Computed values

When tetragonal SrHfO$_{3}$ (space group I4/mcm) (+1.5% biaxial strain in the (110) plane, other dimensions held) is calculated with PBEsol, the strain energy is 7.868 meV/atom and the average in-plane stress (tensile positive) is 5.995 GPa.

When Zr$_{2}$VFe$_{3}$ (space group R$\bar{3}$m) (at 8 GPa) is calculated with r2SCAN (remark: doubtful; without LO-TO splitting), the ω$_{max}$(Γ) is 352 cm^-1.

We ran rev-vdW-DF2 on PtSSe (space group P3m1) (at 4 GPa) and found that its atomic volume is 18 Å³/atom.

We ran PBEsol+DMFT on AgNiIn$_{2}$Bi$_{2}$ (space group F222) and found that its maximum long-time d-shell magnetic moment in the paramagnetic phase is 0.077 μ_B, its highest instantaneous on-site magnetic moment of the d electrons is 0.974 μ_B and its quasiparticle mass enhancement factor m*/m$_{b}$ is 1.166.

When PbN3Cl (space group P21/m) is calculated with r2SCAN, the static ε$_{r}$ is 42.

When Ba$_{3}$Sc$_{2}$ZrS$_{7}$O$_{2}$ (space group C2/m) is calculated with MS-PBEl, the theoretical E$_{g}$ is 0.0 eV.

When Hf$_{2}$CN$_{4}$ (space group P$\bar{3}$m1) (+1% uniaxial strain along [0001]) is calculated with PBEsol, the theoretical direct band gap is 2.755 eV.

We ran r2SCAN on Ti$_{2}$In (space group P6$_{3}$/mmc) and found that its DOS within ~0.2 eV of E$_{F}$ is 1.190 states/eV per atom, its Drude ħω_p (rms average over x, y and z) is 3.260 eV, its unscreened plasma energy in the basal plane is 2.489 eV, its Drude plasma energy ħω_p along the c axis is 4.415 eV, its ρ$_{0λ}$ averaged over transport directions is 11.64 10⁻¹⁶ Ω m² and its ρλ perpendicular to the c-axis is 17.75 10⁻¹⁶ Ω m².